DFT results

We ran DD-PBE0 on a-In-Zn-O (In:Zn = 1:1) containing an H_i defect (model 1 (162 atoms/cell), Fermi level at E_C, reservoir ½H2) (remark: a learned potential made the glass; the activation energy is too high, to judge by measurements) and found that its combined formation (lowest) and long-range migration energy, E_f + E_b, in the +1 charge state is 0.27 eV.

When gaseous VO2Cl (name: chlorodioxovanadium) is calculated with ωB97M-V//ωB97X-D3(BJ) (remark: not checked against measurements; unsure, as CCSD(T) disagrees), the VEA is 2.81 eV.

When the aqueous cleavage of the Si-C bond of Si(OH)3-CH2SiH3 (a cluster model of SiC or SiCO) by OH⁻ (4 further explicit waters, etchant at 1 mol/L, associative path) is calculated with r2SCAN-D4/SMD//B3LYP-D4 (remark: this method missed its lab check; B3LYP-D4 and ωB97M-V disagree, so the saddle may be misplaced), the largest free energy barrier at 25 °C measured from the reactants or any preceding minimum is 107.0 kJ mol⁻¹ and the log10 k (Eyring, per bond, k in s⁻¹, 25 °C, 1 M etchant) is -6.0.

We ran r2SCAN with a full core hole on an O atom (neighbours Ga at 1.92 Å (which has 5 O), Ga at 2.05 Å (5 O), In at 2.40 Å (7 O), In at 2.44 Å (6 O)) in amorphous In-Ga-Zn oxide (In:Ga:Zn = 2:1:2) (defect-free, quenched sample 1, 1 eV broadening, energy scale calibrated to ZnO's measured peak) (remark: not checked against measurements; a learned potential made the glass) and found that its oxygen K-edge photoabsorption cross section at peak 1 of 2 is 1.16 Mb and its O K-edge absorption cross section at the 2nd of 2 peaks is 0.93 Mb.

We ran r2SCAN+rVV10 on a single Ru adatom on fcc Co(100) (remark: this method missed its lab check on barriers) and found that its E_d (hopping, easiest direction) is 0.760 eV and its E_exch, barrier for swapping with a top-layer atom is 1.704 eV.

When an O vacancy near the interface between amorphous HfO2 and monolayer MoS2, HfO2 on top (z = 1.1 Å into amorphous HfO2, with z = 0 at interface 1) is calculated with r2SCAN+rVV10 (remark: one site in one model; shallow levels aren't counted; the defect moves or rebonds away from this site; a lower structure may be missing), the stable charge state across the band gap of monolayer MoS2 is 2 e.

We ran PBEsol ΔSCF on HSE06 geometries on an O atom (bonded to 3 Al at 1.76 to 1.87 Å; 1.9 Å from the defect's centre; 3.9 Å into the amorphous Al2O3 from the interface at the Ga face (0001) of GaN) at an O vacancy (charge 0; 2.7 Å into the amorphous Al2O3 from the interface at the Ga face (0001) of GaN) in a stack of Al2O3 film on the GaN(0001) substrate (remark: atoms' shifts narrowly missed their lab check; one small model of the interface; the glass has partly ordered) and found that its core-level shift (CLS) of O 1s from its mean binding energy inside the pristine (defect-free) amorphous Al2O3 is 0.04 eV, its initial-state (IS) core-level shift ΔE_IS of O 1s, with the mean binding energy inside the defect-free amorphous Al2O3 taken as zero is 0.38 eV and its final-state contribution to the O 1s core-level shift relative to the mean line inside defect-free amorphous Al2O3 is -0.34 eV.

We ran LAK on a Ta vacancy in a stack of monoclinic HfO2(001) between TaN(001) electrodes (electrode plane in contact with the oxide, interface 1, first shell of 4 N + 1 O, defect coverage 7.5×10¹³ cm⁻²) (remark: one site in one model; includes another atom's leaving its site; includes a wider rearrangement of the stack; not checked against measurements) and found that its formation energy at the electrode's Fermi level (against bcc Ta) is -1.20 eV.

When the etch step (*Si)3Si• + NF3(g) → (*Si)3SiF + NF2(g) (the dangling bond taking F from NF3) on Si(111), with one H on each top Si atom (1.15 nm² cell) is calculated with HSE06-D3(BJ)//r2SCAN+rVV10 (remark: its k-points omit Γ, so the gap may be too wide), the lowest unoccupied energy level of the slab relative to vacuum after the reaction step and removal of any gaseous product is -3.66 eV.

When hafnium-alloyed rutile TiO2 containing 1 Hf in place of Ti per 8 formula units ((101) film commensurately strained to RuO2, P-1 symmetry, axes in the ideal rutile setting) is calculated with PBEsol on r2SCAN+rVV10 geometries (remark: this method missed its lab check; for one orientation of the dopants), the a-axis high-frequency permittivity ε_∞ is 7.14, the high-frequency dielectric constant along b is 6.89 and the high-frequency dielectric constant along c is 8.13.

When Li2MgIn (Fm-3m) is calculated with r2SCAN+SOC (remark: not checked against measurements), the combined area of the spin-up and spin-down Fermi surfaces is 26.0 Å⁻², the v_F (Fermi-surface average) is 10.6 ×10⁵ m/s and the electronic density of states at the Fermi energy, N(E_F) is 0.287 states/(eV atom).

When a Zr vacancy in m-ZrO2 (charge -3, spin 1/2, about C1 symmetry, nucleus: O with 2 Zr at 2.06 to 2.12 Å and 1 O at 2.20 Å, with the most spin) is calculated with PBEsol on HSE06 geometries (remark: this charge is never the stable one), the ¹⁷O Fermi contact term is -24.0 MHz, the ¹⁷O axial hyperfine parameter b with A∥ = a + 2b is -99.8 MHz, the C_Q(¹⁷O) is -10.1 MHz and the net unpaired spin inside the atomic Voronoi polyhedron is 0.662 electrons.

We ran RPBE//rev-vdW-DF2 on Cp/Mo(111) (surface cell area 1.55 nm²) (remark: not checked against measurements) and found that its mean energy of formation per adsorbate from CH4(g) and H2(g) at 5.2 per nm² is 6.83 eV.

We ran optB88-vdW//rev-vdW-DF2 on O3 adsorbed on Ru(0001) precovered with 9.8 O per nm² (1.02 nm² cell) (remark: the same calculation in rev-vdW-DF2 missed its lab check on clean surfaces; an adsorbed state may be short-lived; it may split as it lands) and found that its adsorbate binding energy (negative = attractive) is -2.68 eV.

When an O atom (bonded to 1 Al at 1.89 Å, 2 Hf at 2.07 to 2.16 Å and 1 Ti at 2.22 Å; bonded to the added Al; 2.1 Å into the amorphous HfO2 from the electrode's outer plane) at Al on N's site (2.3 Å into the amorphous HfO2 from the electrode's outer plane) in a stack of amorphous HfO2 and amorphous SiO2 between TiN(001) electrodes with 1.7 more O per nm² is calculated with LAK ΔSCF on r2SCAN geometries (remark: atoms' shifts narrowly missed their lab check; one small model of the interface; includes a wider rearrangement of the stack; atoms move off their sites; the shift's zero is unsure by a few tenths of an eV), the O 1s XPS peak shift toward higher binding energy relative to the mean line of defect-free a-HfO2 at 3–5.5 Å from the metal is 0.50 eV.

We ran RPBE-D3//r2SCAN+rVV10 on phenol adsorbed on α-quartz SiO2(0001) with 9.7 geminal silanols per nm² (molecular adsorption, coverage 0.70 nm⁻²) (remark: the same calculation in r2SCAN+rVV10 missed its lab check) and found that its electronic adsorption energy ΔE_ads, exothermic negative is -0.52 eV.

We ran transition-state theory on rev-vdW-DF2//r2SCAN+rVV10 on the reaction SiH2Cl2(g) → SiH2Cl* + Cl* (dissociative adsorption; SiH2Cl goes to the Ge atom and Cl to the Si atom) at two neighbouring rebonded atoms at a step's foot (bare Si and bare Ge) on Si(001)-(2×1) with SB steps having rebonded edges and H passivation away from the reaction site (4.73 nm² surface cell) (remark: r2SCAN+rVV10 missed its lab check on barriers; a barrierless path may exist) and found that its log10 of the rate coefficient in s⁻¹ for crossing the barrier out of the adsorbed state at 1000 °C is 11.5.

We ran r2SCAN meta-GGA on an O atom (bonded to 2 In and 1 Ga; 3.30 Å from the defect) at an O vacancy (charge +2; the missing O was bonded to 3 In and 1 Ga; nearest metals In at 2.1 Å, In at 2.5 Å, In at 2.5 Å, Ga at 2.8 Å and Ga at 3.7 Å) in In-Ga-Zn oxide (amorphous, 3:2:1 metal atomic ratio) (remark: not checked against measurements; a learned potential made the glass; without the cell's charged background, about 0.2 eV higher per unit of positive charge; with the core hole its sign may differ) and found that its O 1s XPS binding energy shift (initial-state approximation) referenced to the mean of all O sites in the defect-free film is 0.53 eV and its initial-state chemical shift of the O 1s XPS binding energy from the same atom's defect-free value is 0.08 eV.

When an O atom (bonded to 2 Ge at 1.83 to 1.84 Å and 1 Hf at 2.17 Å; 0.4 Å into the Ge from the interface) in a stack of Ge(001)–HfO2 interface is calculated with HSE06 hybrid DFT (remark: one small model of the interface), the oxygen partial atomic charge (IAO scheme, ground state) is -0.80 e.

We ran PBEsol + Boltzmann transport with a constant mean free path on Li2CdSn (Fm-3m) (r²SCAN geometry) (remark: not checked against measurements; the lattice has imaginary phonons at 295 K in one or more functionals) and found that its three-axis average of the transverse orbital MR at a field-mean free path product of 100 T nm is 1.2 %, its three-axis average of the transverse orbital MR at a field-mean free path product of 1000 T nm is 38 %, its longitudinal Lorentz-force magnetoresistance Δρ/ρ_0 (three-axis mean, B × mean free path = 100 T nm) is 0.88 % and its longitudinal Lorentz-force magnetoresistance Δρ/ρ_0 (three-axis mean, B × mean free path = 1000 T nm) is 17 %.

We ran HSE06 hybrid DFT on substitutional Rh on the Si site in 4H-SiC (h configuration on the Si sublattice, M(q = -1) = 2 μ_B, M(q = -2) = 3 μ_B) (remark: such values missed their lab check) and found that its spectral width of the emission at T = 0 K (h⁺ capture, initial q = -2) is 0.34 eV.

When a VN(001)/P4mm-BaTiO3(001)/VN(001) capacitor under short-circuit boundary conditions (17 cation planes thick, ending in TiO2, rock-salt VN strained to fit the film, abrupt single-domain model, at the interface that the polarization points away from) is calculated with r2SCAN+rVV10 (remark: not checked against measurements), the distance between the film's outermost cation plane and the first electrode plane is 2.19 Å, the buckling of the first electrode layer is 0.19 Å, the net Bader charge on the half of the electrode adjacent to the interface is 1.49 e/nm², the average net Bader charge of the outermost O in the film is -1.25 e and the largest outward offset of the film's O from its terminal cation layer is 0.17 Å.

When gas-phase elimination of atomic fluorine from MoHF2⁺ yielding MoHF⁺ is calculated with ωB97M-V//ωB97X-D3(BJ) (remark: not checked against measurements), the 0 K dissociation energy is 4.79 eV.

We ran r2SCAN-D4//ωB97X-D3(BJ) on the gas-phase ion-pair formation e⁻ + ZrCl3(OtBu) → ZrCl3⁻ + OtBu⁺ (rearranged) + e⁻ (remark: not checked against measurements; a ground state's spin is unsure) and found that its 0 K thermochemical threshold energy is 9.66 eV.